DFT results

| Formula | System | Functional | Remark | a-axis lattice constant [Å] | b-axis lattice parameter [Å] | Cell length c [Å] |
|---|---|---|---|---|---|---|
| polar orthorhombic (Pca21) HfO2 with Ho on 12.5% of the cation sites and compensating vacancies on 3.12% of the O sites | stress-free, one quasi-random Hf28Ho4O62 cell | LDA | not checked against measurements | 5.188 | 5.015 | 5.060 |